First-principles data

Calculations on cyclo[C(CCH)CHCHCHCH]* → cyclo[C(C)CHCHCHCH]* + CH* on the Mo(110) surface with r2SCAN+rVV10//rev-vdW-DF2 (remark: the same calculation in rev-vdW-DF2 missed its lab check) yield an ETS − EIS, with the adsorbed reactant as initial state of 1.12 eV.
Calculations on the reaction C2H4* → CH2CH* + H* on Ru(10-15) with r2SCAN+rVV10//rev-vdW-DF2 (remark: the same calculation in rev-vdW-DF2 missed its lab check) yield an ETS − EIS, with the adsorbed reactant as initial state of 0.53 eV and an Ea,app (from the gas-phase reactant) of -1.49 eV.